DFT results

formula; space group; system; method; remark; ionization potential [eV]
Ga2TeSe; R3m; sheet, 2 layers; HSE06@PBE; doubtful; 5.2